BaSr2MgO (barium strontium magnesium oxide) in P4/mmm, No. 123
functional: DFT (r2SCAN)
remark: doubtful: the cell and its end members may not have kept one structure
energy of mixing from Ba3MgO and Sr3MgO in the Pm-3m structure: 1.553 meV/atom